Computed values

Si0.5Ge0.5(100), with OH on each dimer's Si and H on its Ge, on alternate sides of the row, reaction BuSH → SBu* + H* (by S-H scission, opening one of the surface's Si-Ge bonds; BuSH = butanethiol), 1.22 nm² cell by ωB97M-V//r2SCAN+rVV10 (remark: not checked against measurements; one random arrangement of the alloy) => reaction energy (from the separated reactants to the adsorbed products) -0.91 eV
half-Heusler MgCuBi by RPBE + Boltzmann transport with electron-phonon scattering (remark: the same calculation in r2SCAN missed its lab check) => phonon-limited resistivity at 295 K 17.0 μΩ cm, electron mean free path at 295 K, as ρλ over the phonon-limited resistivity 16.0 nm
conversion of Al(CH₃CH(CH₂)CH₃)3* and TiF₄* to Al(CH₃CH(CH₂)CH₃)3F* and TiF₃* on aluminum-terminated γ-TiAl(110) by harmonic transition-state theory on r2SCAN+rVV10//rev-vdW-DF2 (remark: the same calculation in rev-vdW-DF2 missed its lab check on barriers; the energy of spin polarization is rev-vdW-DF2's; a lower path, on which other bonds change too, may exist; a much lower path may exist; the slab's lower magnetic state isn't used; further bonds break past the saddle) => log10 of the backward rate constant in s⁻¹ (300 °C, per site at unit coverages) -4.3
Si substituting for Ni at the coincidence interface of Pnma NiSi(010) with two sheets of graphene, substituting on the most compressed Ni site, one antisite atom per 1.13 nm², matched at 4:21 surface cells, rotated by 12.6°, graphene strained by 2.4% and 1% by r2SCAN+rVV10 (remark: not checked against measurements; an idealized interface, with no sites tried inside the graphene) => segregation energy from a substitutional site in bulk NiSi (negative if bound) -1.01 eV
the reaction Mo(N(CH3)2)4* → Mo(N(CH3)2)3* + N(CH3)2* on Mo(110) precovered with 11.4 H per nm², 1.75 nm² cell by optB88-vdW//rev-vdW-DF2 (remark: the same calculation in rev-vdW-DF2 missed its lab check on clean surfaces' barriers) => activation barrier from the adsorbed reactant 0.16 eV, energy of the transition state relative to the gas-phase reactant -2.79 eV, energy of the transition state less that on the clean surface, both relative to the gas 1.15 eV
Σ17 [001](530) STGB of an fcc rhodium bicrystal by DFT-PBEsol (remark: the same calculation in r2SCAN missed its lab check) => grain boundary energy 1.754 J/m²
amorphous InGaZnO4 of low density (5.24 g/cm³), Ga atom (bonded to 4 O; 3.01 Å from the defect) at an O vacancy holding one H (charge +1; as H on metal; the missing O was bonded to 1 Ga and 2 Zn; nearest metals Ga at 1.9 Å, Zn at 2.1 Å, Zn at 2.2 Å, Zn at 3.0 Å and Ga at 3.0 Å) by HSE06 on r2SCAN geometries (remark: such values missed their lab check; a learned potential made the glass; includes a lasting rearrangement of the glass; the sign means little, as η is near 1) => quadrupole coupling C_Q of ⁷¹Ga 15.3 MHz
OH⁻ attack on a Ti(OH)₂F-OTi(OH)₃ cluster representing TiO₂ with Ti–O bond rupture in aqueous medium, 3 further explicit waters, etchant at 1 mol/L, hydrolysis by ωB97M-V/SMD//B3LYP-D4 (remark: this method missed its lab check; the metal has fewer neighbors than in many solids, so may react far more easily than its film; the metal may hold too few waters; ωB97M-V's barriers on metals are below measured ones; forms with a further bridge, which can be much lower, were left out) => Gibbs energy barrier at 25 °C (largest rise from the reactants or any minimum reached first) 41.0 kJ/mol, log10 of the Eyring rate per bond in s⁻¹ (25 °C, 1 mol/L of etchant) 5.6